Simulation summary

Task: estimate the HSE06 ΔSCF on r²SCAN+rVV10 geometries result for a Hf atom (in C2H6HfO2; bonded to 2 O, and to 3 O of the surface) of the adsorbed product of the step O-H* + O-Hf(OMe)3* → (O)2Hf(OMe)2* + MeOH (earlier: Hf(OMe)4 monomer binds at O-H and loses OMe as MeOH) on hydroxylated m-HfO2(-111) slab with 2.3 singly coordinated and 2.3 bridge-bonded OH groups per nm² of surface (coverage 0.76 per nm²) (remark: not checked against measurements; the product may have lower forms; less sure for a transition metal in a compound).
Answer: core-level Hf 4f7/2 binding-energy shift (relative to Hf bonded to 4 O in gaseous Hf(OMe)4) -0.46 eV